{"formula": "atomic Ti adsorbed on Al-terminated γ-TiAl(110) precovered with 17.5 Al per nm²", "case": "slab area 1.37 × 10⁻¹⁴ cm² per cell", "xc": "rev-vdW-DF2", "shortest bond from adsorbate Ti to surface Al [Å]": 2.59}